Simulation summary

| crystal | symmetry | method | result |
|---|---|---|---|
| Fe1 Hf1 P1 | Pnma, orthorhombic | r2SCAN | calculated density 10.46 g/cm3; E_hull (compound itself excluded from the hull) 19 meV atom⁻¹; cohesive energy Ec 5.76 eV per atom; density of states at the Fermi energy 0.39 per eV per atom |
| CsNaCa2Lu6O12 | C2/m | r2SCAN | calculated density 6.62 g/cm3; cohesive energy Ec 6.37 eV per atom |